| crystal | case | theory | remark | change in forward barrier height due to zero-point energy, for hydrogen [eV] | zero-point correction to the forward migration or reaction barrier for ²H [eV] | ΔE$_{ZPE}$,rev (H) [eV] | ΔZPE of the reverse barrier with deuterium [eV] | ZPE correction to ΔE$_{rxn}$ with ordinary hydrogen (protium) [eV] | difference in zero-point energy between products and reactants, with deuterium [eV] |
|---|---|---|---|---|---|---|---|---|---|
| C DB backed by three Si atoms near the interface of SiO$_2$ with the polar faces of 4H-SiC, interface model 3 | 0.8 Å into the 4H-SiC from interface 2, the C face, (000-1), of 4H-SiC against SiO2, total charge +1, reaction: C-H → bare C + H in a nearby bond | DFT (r2SCAN) | one path at one site in one model; the bonds that change differ from those named; only H's modes are counted; the same calculation in HSE06 missed its lab check | -0.146 | -0.104 | -0.120 | -0.085 | -0.026 | -0.018 |